DFT results

We ran HSE06 on Sr2ZnHfSe5 (Cmc2_1, no. 36) and found that its computed band-gap energy is 1.36 eV. When Cu2ZrSe3 (C2/m, no. 12) is calculated with HSE06, the computed band-gap energy is 1.06 eV. We ran HSE06 on CsPaTe2Cl (P2_1/m, no. 11) and found that its computed band-gap energy is 2.25 eV. When MoRh3Pt12 (P4/mmm, no. 123) is calculated with r2SCAN, the computed band-gap energy is 0.00 eV. When Na2BaSr2Sn2 (R-3m) is calculated with r2SCAN, the computed band-gap energy is 0.55 eV. When Tl2FeSnCl6 (P-1, no. 2) is calculated with HSE06, the computed band-gap energy is 3.40 eV. When Ba3P2S8 (R-3m, no. 166) is calculated with HSE06, the computed band-gap energy is 2.70 eV. When WNi4P16 (C2/c, no. 15) is calculated with HSE06, the computed band-gap energy is 0.00 eV. When Sr3Sc2HfAs6 (C2/m) is calculated with r2SCAN+rVV10, the computed band-gap energy is 0.00 eV. We ran HSE06 on Cs2Hg3ZnF12 (R-3m, no. 166) and found that its computed band-gap energy is 0.00 eV. We ran HSE06 on CaSn3S4 (Pm) and found that its computed band-gap energy is 0.75 eV. We ran r2SCAN+U on MgInCrO4 (P4_122, no. 91) and found that its computed band-gap energy is 2.13 eV. We ran HSE06 on Fe2P-type CoNiP and found that its computed band-gap energy is 0.00 eV. When Ca3Ga2Sb4 (C2/c) is calculated with HSE06, the computed band-gap energy is 0.29 eV. When Hf4GeSe5 (C2/m, no. 12) is calculated with HSE06, the computed band-gap energy is 0.00 eV. When La4Ru2Zn (R-3m, no. 166) is calculated with r2SCAN, the computed band-gap energy is 0.00 eV. When CaPtH3 (C2/c, no. 15) is calculated with r2SCAN, the computed band-gap energy is 1.62 eV. We ran HSE06 on BaCu2CrS4 (I222, no. 23) and found that its computed band-gap energy is 1.21 eV. We ran HSE06 on C3H7O8Yb (P-1, no. 2) and found that its computed band-gap energy is 4.78 eV. When BaAgAuTe2 (Cmme, no. 67) is calculated with HSE06, the computed band-gap energy is 1.12 eV. When LaNiAs (P6_3/mmc, no. 194) is calculated with HSE06, the computed band-gap energy is 0.00 eV. When Fr3La(AsO4)2 (P-3m1, no. 164) is calculated with HSE06, the computed band-gap energy is 5.50 eV. We ran r2SCAN on La3Rh2In3 (C2/m, no. 12) and found that its computed band-gap energy is 0.00 eV. We ran HSE06 on CsOsOBr4 (C2/m) and found that its computed band-gap energy is 0.32 eV.